Calculated properties

crystal, space group, case, experiment, functional, remark, result
tetragonal Ga₃PSb₂, I4̄m2, -, -, PBEsol, -, polycrystalline shear modulus in the Voigt-Reuss-Hill approximation 35.65 GPa; polycrystalline Young's modulus (Hill) 89.18 GPa; C11 113.6 GPa; C12 22.77 GPa; C13 42.55 GPa; C33 93.63 GPa
orthorhombic Ga₄PAs₃, Pmm2, -, -, PET-MAD-S 1.6 (machine-learned potential), -, "polycrystalline shear modulus in the Voigt-Reuss-Hill approximation 42.31 GPa; polycrystalline Young's modulus (Hill) 104.5 GPa; ν_H 0.235; hardness (Vickers, empirical estimate) 6.389 GPa; polycrystalline longitudinal sound velocity 4.940 km s⁻¹; transverse acoustic velocity v_T in polycrystalline form 2.906 km s⁻¹"
hexagonal CsBa₂PCl₂, P6̄m2, -, -, SevenNet-l3i5 (machine-learned potential), -, polycrystalline shear modulus in the Voigt-Reuss-Hill approximation 9.33 GPa; polycrystalline Young's modulus (Hill) 24.41 GPa; C11 31.59 GPa; C12 15.93 GPa; C13 11.89 GPa; C33 50.15 GPa
B1 indium mononitride, -, -, -, PBEsol, -, polycrystalline shear modulus in the Voigt-Reuss-Hill approximation 105.8 GPa; polycrystalline Young's modulus (Hill) 265.7 GPa; ΔE relative to the WZ phase 167.8 meV per atom; ν_H 0.256; polycrystalline longitudinal sound velocity 6.139 km s⁻¹; transverse acoustic velocity v_T in polycrystalline form 3.515 km s⁻¹
tetragonal YGaAl₂N₄, P4̄2m, -, -, PET-OMAD-S+D3(BJ) (machine-learned potential), -, polycrystalline shear modulus in the Voigt-Reuss-Hill approximation 44.47 GPa; polycrystalline Young's modulus (Hill) 122.7 GPa; C11 209.6 GPa; C12 149.0 GPa; C13 147.0 GPa; C33 219.8 GPa
Nowotny–Juza lithium zinc phosphide, -, -, -, PBEsol, -, polycrystalline shear modulus in the Voigt-Reuss-Hill approximation 55.02 GPa; polycrystalline Young's modulus (Hill) 130.9 GPa; C11 135.3 GPa; C12 37.79 GPa; C44 59.64 GPa
TlGaSTe, Pm, -, -, PET-OMat-S (machine-learned potential), doubtful: it relaxed to a cell whose proportions differ from the given one's by over 8%, polycrystalline shear modulus in the Voigt-Reuss-Hill approximation 7.26 GPa; polycrystalline Young's modulus (Hill) 18.57 GPa; ν_H 0.279; polycrystalline longitudinal sound velocity 2.005 km s⁻¹; transverse acoustic velocity v_T in polycrystalline form 1.110 km s⁻¹; θ_D from elastic constants 117.8 K
trigonal Ga₄TeSe₂S, P3m1, -, -, PET-OMat-S+D3(BJ) (machine-learned potential), -, polycrystalline shear modulus in the Voigt-Reuss-Hill approximation 17.45 GPa; polycrystalline Young's modulus (Hill) 43.97 GPa; C11 86.09 GPa; C12 23.18 GPa; C13 10.09 GPa; C33 39.52 GPa
cubic YOs₄Sb₁₂, Im3̄, -, -, PET-OMAD-S (machine-learned potential), -, polycrystalline shear modulus in the Voigt-Reuss-Hill approximation 43.97 GPa; polycrystalline Young's modulus (Hill) 114.6 GPa; C11 186.7 GPa; C12 51.96 GPa; C44 32.82 GPa; ν_H 0.303
ZrGe2Si3N8, C2, -, -, SevenNet-0 (machine-learned potential), -, polycrystalline shear modulus in the Voigt-Reuss-Hill approximation 73.18 GPa; polycrystalline Young's modulus (Hill) 190.9 GPa; ν_H 0.304; polycrystalline longitudinal sound velocity 7.571 km s⁻¹; transverse acoustic velocity v_T in polycrystalline form 4.014 km s⁻¹; θ_D from elastic constants 595.1 K
rhombohedral Ba₂Zr₂Ge₃O₁₂, R3̄, -, -, PET-OMat-S (machine-learned potential), -, polycrystalline shear modulus in the Voigt-Reuss-Hill approximation 43.15 GPa; polycrystalline Young's modulus (Hill) 114.0 GPa; C11 218.6 GPa; C12 126.9 GPa; C13 57.69 GPa; C33 116.7 GPa
tetragonal Fe₂PtNi₉, P4/mmm, -, -, EAM (force field), -, polycrystalline shear modulus in the Voigt-Reuss-Hill approximation 70.68 GPa; polycrystalline Young's modulus (Hill) 187.0 GPa; C11 228.0 GPa; C12 150.0 GPa; C13 154.3 GPa; C33 211.3 GPa
AgBr, Fm-3m, on the lattice of AgCl, "unstrained AgBr (rock salt, Fm-3m): shear modulus 8.78 GPa (single crystal, 300 K, Hill average of measured single-crystal constants, ultrasonic pulse), Poisson's ratio 0.399 (single crystal, 300 K, Hill average of measured single-crystal constants, ultrasonic pulse)", PET-OMAD-S (machine-learned potential), -, polycrystalline shear modulus in the Voigt-Reuss-Hill approximation 10.71 GPa; polycrystalline Young's modulus (Hill) 30.93 GPa; C11 153.1 GPa; C12 61.26 GPa; C44 1.37 GPa; ν_H 0.444
half-Heusler ScPdSb, -, -, -, MACE-MPA-0 (machine-learned potential), -, polycrystalline shear modulus in the Voigt-Reuss-Hill approximation 35.21 GPa; polycrystalline Young's modulus (Hill) 94.13 GPa; C11 127.8 GPa; C12 80.23 GPa; C44 45.81 GPa; ν_H 0.337
orthorhombic AgAuSn₈, C222, -, -, SevenNet-0 (machine-learned potential), doubtful: it relaxed to a cell whose proportions differ from the given one's by over 8%, polycrystalline shear modulus in the Voigt-Reuss-Hill approximation 6.84 GPa; polycrystalline Young's modulus (Hill) 19.57 GPa; ν_H 0.430; polycrystalline longitudinal sound velocity 2.676 km s⁻¹; transverse acoustic velocity v_T in polycrystalline form 0.936 km s⁻¹; θ_D from elastic constants 106.0 K
CdIn2S4, Fd-3m, -, "C11 121.5 GPa (spinel, 300 K, Brillouin scattering), C12 24.6 GPa (spinel, 300 K, Brillouin scattering), C44 25.7 GPa (spinel, 300 K, Brillouin scattering)", PET-OMat-S (machine-learned potential), -, polycrystalline shear modulus in the Voigt-Reuss-Hill approximation 21.69 GPa; polycrystalline Young's modulus (Hill) 58.38 GPa; C11 78.03 GPa; C12 55.69 GPa; C44 33.75 GPa; ν_H 0.346
hexagonal CdSe (cadmium(II) selenide), P6₃/mmc, -, "CdSe (P63mc): shear modulus 15.3 GPa, Young's modulus 42 GPa, Poisson's ratio 0.37, longitudinal speed of sound 3.63 km/s, transverse speed of sound 1.54 km/s (300 K)", PBE+D3(BJ), -, polycrystalline shear modulus in the Voigt-Reuss-Hill approximation 13.94 GPa; polycrystalline Young's modulus (Hill) 39.13 GPa; E − E_rocksalt 34.25 meV per atom; ν_H 0.404; polycrystalline longitudinal sound velocity 3.527 km s⁻¹; transverse acoustic velocity v_T in polycrystalline form 1.417 km s⁻¹
monoclinic Bi₄Sb₂Te₉, C2/m, -, -, PET-OMat-S+D3(BJ) (machine-learned potential), -, polycrystalline shear modulus in the Voigt-Reuss-Hill approximation 16.37 GPa; polycrystalline Young's modulus (Hill) 42.77 GPa
trigonal Al₃As₂P, P3m1, -, -, r2SCAN, -, polycrystalline shear modulus in the Voigt-Reuss-Hill approximation 47.41 GPa; polycrystalline Young's modulus (Hill) 119.0 GPa; C11 153.2 GPa; C12 49.77 GPa; C13 39.93 GPa
monoclinic Sc₂GaAlO₆, Cm, -, -, LDA, -, polycrystalline shear modulus in the Voigt-Reuss-Hill approximation 68.02 GPa; polycrystalline Young's modulus (Hill) 180.2 GPa; ν_H 0.325; polycrystalline longitudinal sound velocity 7.705 km s⁻¹; transverse acoustic velocity v_T in polycrystalline form 3.922 km s⁻¹
rhombohedral HgSiN₂, R3m, -, -, PET-OMAD-S (machine-learned potential), -, polycrystalline shear modulus in the Voigt-Reuss-Hill approximation 57.34 GPa; polycrystalline Young's modulus (Hill) 153.5 GPa; C11 225.1 GPa; C12 107.6 GPa; C13 105.5 GPa; C33 372.1 GPa
SiO2, I41/amd, -, "SiO2 (amorphous): Young's modulus 75 GPa (298 K); SiO2 (amorphous, glass): shear modulus 31 GPa", rigid-ion Morse (force field), doubtful: it relaxed to a cell whose proportions differ from the given one's by over 8%, polycrystalline shear modulus in the Voigt-Reuss-Hill approximation 92.84 GPa; polycrystalline Young's modulus (Hill) 249.0 GPa; C11 380.2 GPa; C12 301.9 GPa; C13 224.5 GPa; C33 246.6 GPa
Fe3TeO6, R3, -, -, MACE-MPA-0 (machine-learned potential), -, polycrystalline shear modulus in the Voigt-Reuss-Hill approximation 40.34 GPa; polycrystalline Young's modulus (Hill) 104.7 GPa; C11 137.0 GPa; C12 56.34 GPa; C13 55.43 GPa; C33 172.6 GPa
wurtzite cadmium(II) telluride, -, relaxed from Cmc2_1, "CdTe (F-43m): shear modulus 14.2 GPa; CdTe (zincblende, F-43m): Young's modulus 37 GPa", PBE, -, polycrystalline shear modulus in the Voigt-Reuss-Hill approximation 13.40 GPa; polycrystalline Young's modulus (Hill) 35.73 GPa; C11 54.65 GPa; C12 28.80 GPa; C13 22.66 GPa